Task: estimate the r2SCAN+rVV10 result for a freestanding Hf0.5Zr0.5O2 membrane with (011) faces and 8 cation layers, derived from the polar oIII polymorph (Pca2_1) (3 HCl adsorbed for every 37 Å² of each face, alternately stacked Hf and Zr planes, polar direction parallel to c) (remark: the same calculation in HSE06 missed its lab check; it may have no barrier to the lower form; some molecules are loosely bound and turn easily; sensitive to the arrangement of H; only metastable; the k-mesh can miss a band edge).
Answer: ionization energy from the bulk VBM at the negative polar surface 8.45 eV

Q: What does r2SCAN+rVV10 give for a free-standing (-111) film of 6 cation layers cut from monoclinic (P21/c) ZrO2 (with 2 H2O taken up on each face, doped with 1 Sr for Zr and 1 O vacancy per 44 Å² cell, dopants in the second cation layer) (remark: not checked against measurements; sensitive to the arrangement of H; the k-mesh can miss a band edge)?
A: The depth of the valence band maximum below the vacuum level of the face near the dopants is 6.03 eV, the E_vac − E_VBM at the far surface is 6.64 eV, the dopant-side electron affinity is 2.14 eV, the electron affinity χ on the far side of the film is 2.76 eV and the calculated band gap Eg (counting any surface states) is 3.89 eV.

Q: What does HSE06 on r2SCAN+rVV10 geometries give for a freestanding HfO2 membrane with (010) faces and 2 cation layers, derived from the polar oIII polymorph (Pca2_1) (top and bottom surfaces each losing 2 O per 26 Å² cell and gaining 2 F per O lost, polar direction c) (remark: this method missed its lab check; it may have no barrier to the lower form; only metastable; the k-mesh can miss a band edge)?
A: The ionisation energy I from bulk Ev (mean of top and bottom faces) is 10.95 eV.

Q: What does HSE06 on r2SCAN+rVV10 geometries give for a freestanding ZrO2 membrane with (001) faces and 6 cation layers, derived from the polar oIII polymorph (Pca2_1) (polar axis c, each side gains 2 NH3 for every 27 Å² cell, face names follow the film's polarization when cut) (remark: not checked against measurements; the film left that phase as it relaxed, and what it became depends on the search; sensitive to the arrangement of H; the k-mesh can miss a band edge)?
A: The ionization potential of the positively poled surface is 5.04 eV and the ionization potential (IP) of the negative polar face is 5.03 eV.